Calculated properties

At the r2SCAN level, Y$_2$CSe (P6$_3$/mmc) shows a bulk modulus B of 104 GPa.
According to r2SCAN, Er$_2$ZnSe$_4$ (R$\bar{3}$m) has a bulk modulus B of 61 GPa.